First-principles data

[ωB97M-V/C-PCM//B3LYP-D4] aqueous-phase scission of the silicon–oxygen bond in Si(OH)2F-OSi(OH)3 (a molecular model for SiO2) by H3PO4, 4 further explicit waters, etchant at 1 mol/L, an alternative to the lowest path found, associative path (remark: this method missed its lab check): Gibbs energy barrier at 25 °C (largest rise from the reactants or any minimum reached first) = 81.3 kJ/mol
[LC-ωPBE-D3(BJ)/SMD//B3LYP-D4] cleavage of the Ge–O bond by aqueous HF2⁻ in the GeF3-OGe(OH)3 cluster model of GeO2, 3 further explicit waters, etchant at 1 mol/L, associative path (remark: this method missed its lab check): Gibbs energy barrier at 25 °C (largest rise from the reactants or any minimum reached first, even off the path) = 50.5 kJ/mol, log10 of the Eyring rate per bond in s⁻¹ (25 °C, 1 mol/L of etchant) = 3.9
[ωB97M-V/C-PCM//B3LYP-D4] the aqueous cleavage of the Ge-Ge bond of GeH(GeH3)2-GeH3 (a cluster model of germanium) by water (helped by H3PO4), 3 further explicit waters, etchant at 1 mol/L, an alternative to the lowest path found, dissociative path (remark: this method missed its lab check; rough, as a constrained structure stands in for a saddle; ωB97M-V's barriers for Ge and SiGe are far above those from measured etch rates): Gibbs energy barrier at 25 °C (largest rise from the reactants or any minimum reached first) = 211.8 kJ/mol
[ωB97M-V/SMD//B3LYP-D4] Si–Si cleavage step in silicon wet etching by aqueous HF2⁻ with NH4⁺ (cluster model SiH(OH)2-SiH3), 3 further explicit waters, etchant at 1 mol/L, its parts already together, associative path (remark: this method missed its lab check): Gibbs energy barrier at 25 °C (largest rise from the reactants or any minimum reached first) = 58.9 kJ/mol, log10 of the Eyring rate per bond in s⁻¹ (25 °C, 1 mol/L of preassociated etchant) = 2.5
[PBE0-D3(BJ)/SMD//B3LYP-D4] the aqueous cleavage of the Ga-As bond of GaCl2(H2O)-AsH2 (a cluster model of GaAs) by HBr, 3 further explicit waters, etchant at 1 mol/L, its parts already together, a path on which the metal first binds the new group (remark: this method missed its lab check; the metal has fewer neighbors than in many solids, so may react far more easily than its film; the metal may hold too few waters; ωB97M-V's barriers on metals are below measured ones): Gibbs energy barrier at 25 °C (largest rise from the reactants or any minimum reached first) = 39.8 kJ/mol, log10 of the Eyring rate per bond in s⁻¹ (25 °C, 1 mol/L of preassociated etchant) = 5.8
[LC-ωPBE-D3(BJ)/SMD//B3LYP-D4] aqueous cleavage of the Si-O bond of Si(OH)3-OC2H5 (a cluster model of deposited SiO2) by water (helped by H3PO4), 3 further explicit waters, etchant at 1 mol/L, an alternative to the lowest path found, associative path (remark: this method missed its lab check): Gibbs energy barrier at 25 °C (largest rise from the reactants or any minimum reached first) = 69.6 kJ/mol
[PBE0-D3(BJ)/SMD//B3LYP-D4] the aqueous cleavage of the Si-O bond of Si(OSiH3)(OH)2-OH (a cluster model of SiO2) by HF with HCl, 3 further explicit waters, etchant at 1 mol/L, its parts already together, a second alternative to the lowest path found, associative path (remark: this method missed its lab check): Gibbs energy barrier at 25 °C (largest rise from the reactants or any minimum reached first) = 61.5 kJ/mol
[r2SCAN-D4/SMD//B3LYP-D4] Si-Si scission by HF2⁻(aq) (Si model cluster: SiH(SiH3)2-SiH3), 1 further explicit water, etchant at 1 mol/L, associative path (remark: this method missed its lab check; rough, as its top isn't a saddle; with so few waters the barrier may be far off): Gibbs energy barrier at 25 °C (largest rise from the reactants or any minimum reached first) = 121.8 kJ/mol, log10 of the Eyring rate per bond in s⁻¹ (25 °C, 1 mol/L of etchant) = -8.6
[PBE0-D3(BJ)/SMD//B3LYP-D4] aqueous oxidation of the Si-H bond of SiH2(CH3)-H (a cluster model of hydrogen-rich SiC or SiCO) by H2O2, 3 further explicit waters, etchant at 1 mol/L, one-step oxidation (remark: this method missed its lab check): Gibbs energy barrier at 25 °C (largest rise from the reactants or any minimum reached first) = 132.9 kJ/mol, log10 of the Eyring rate per bond in s⁻¹ (25 °C, 1 mol/L of etchant) = -10.5
[r2SCAN-D4/SMD//B3LYP-D4] aqueous acid attack by H3O⁺ on cluster-modeled SiGe (GeH(OH)2-SiH3) with hydrolytic Ge-Si bond rupture, 3 further explicit waters, etchant at 1 mol/L, an alternative to the lowest path found, direct path with no adduct (remark: this method missed its lab check; probably too high, as the hydronium must stay beside the bond; ωB97M-V's barriers for Ge and SiGe are far above those from measured etch rates): Gibbs energy barrier at 25 °C (largest rise from the reactants or any minimum reached first) = 196.2 kJ/mol
[r2SCAN-D4/SMD//B3LYP-D4] aqueous reaction of the OH⁻ ion with ZrF3-NHZr(OH)3 (a model cluster for the oxidised surface of zirconium nitride) that breaks the Zr–N bond, 3 further explicit waters, etchant at 1 mol/L, hydrolysis (remark: this method missed its lab check; the metal has fewer neighbors than in many solids, so may react far more easily than its film; the metal may hold too few waters; ωB97M-V's barriers on metals are below measured ones; forms with a further bridge, which can be much lower, were left out): Gibbs energy barrier at 25 °C (largest rise from the reactants or any minimum reached first) = 72.8 kJ/mol, log10 of the Eyring rate per bond in s⁻¹ (25 °C, 1 mol/L of etchant) = 0.0
[ωB97M-V/C-PCM//B3LYP-D4] SiGe oxide etching by HF2⁻(aq) (cluster Ge(OH)3-OSiH3, Ge-O bond broken), 1 further explicit water, etchant at 1 mol/L, associative path (remark: this method missed its lab check; with so few waters the barrier may be far off): Gibbs energy barrier at 25 °C (largest rise from the reactants or any minimum reached first) = 19.7 kJ/mol, log10 of the Eyring rate per bond in s⁻¹ (25 °C, 1 mol/L of etchant) = 9.3
[DLPNO-CCSD(T)/CBS//B3LYP-D4 plus ωB97M-V/SMD solvation] aqueous oxidation of the Si-H bond of Si(CH3)3-H (a cluster model of hydrogen-rich SiC or SiCO) by HO2⁻, 3 further explicit waters, etchant at 1 mol/L, multistep oxidation (remark: this method missed its lab check): Gibbs energy barrier at 25 °C (largest rise from the reactants or any minimum reached first) = 108.0 kJ/mol, log10 of the Eyring rate per bond in s⁻¹ (25 °C, 1 mol/L of etchant) = -6.1
[r2SCAN-D4/SMD//B3LYP-D4] aqueous acid attack by H3O⁺ on cluster-modeled ZnS (Zn(OH)(H2O)2-SH) with hydrolytic Zn-S bond rupture, 3 further explicit waters, etchant at 1 mol/L, hydrolysis (remark: this method missed its lab check; the metal has fewer neighbors than in many solids, so may react far more easily than its film; the metal may hold too few waters; ωB97M-V's barriers on metals are below measured ones): Gibbs energy barrier at 25 °C (largest rise from the reactants or any minimum reached first) = 55.9 kJ/mol, log10 of the Eyring rate per bond in s⁻¹ (25 °C, 1 mol/L of etchant) = 3.0
[ωB97M-V/C-PCM//B3LYP-D4] aqueous HF attack on the Si-H bond of Si(SiH3)2(OH)-H, a cluster model of silicon, in the presence of H3O⁺, 3 further explicit waters, etchant at 1 mol/L, its parts already together, associative path (remark: this method missed its lab check): Gibbs energy barrier at 25 °C (largest rise from the reactants or any minimum reached first) = 70.2 kJ/mol, log10 of the Eyring rate per bond in s⁻¹ (25 °C, 1 mol/L of preassociated etchant) = 0.5
[ωB97M-V/SMD//B3LYP-D4] the aqueous cleavage of the Ga-O bond of Ga(OH)2(H2O)-OSn(OH)3 (a cluster model of an oxide of In, Ga, Zn or Sn, such as IGZO or ITO) by HF2⁻, 3 further explicit waters, etchant at 1 mol/L, a path on which the metal first binds the new group (remark: this method missed its lab check; the metal has fewer neighbors than in many solids, so may react far more easily than its film; the metal may hold too few waters; ωB97M-V's barriers on metals are below measured ones; forms with a further bridge, which can be much lower, were left out): Gibbs energy barrier at 25 °C (largest rise from the reactants or any minimum reached first) = 36.4 kJ/mol, log10 of the Eyring rate per bond in s⁻¹ (25 °C, 1 mol/L of etchant) = 6.4